Simulation summary

a vacant O site near the interface of (001)-oriented monoclinic HfO₂ on amorphous SiO₂ (0.7 Å into the monoclinic HfO2 from interface 1) was studied in hybrid DFT (HSE06) (remark: one site in one model; shallow levels aren't counted), where its lowest-formation-energy charge state at the VBM of monoclinic HfO₂ equals 2 e and its stable q for E_F = CBM of monoclinic HfO₂ equals 0.00 e.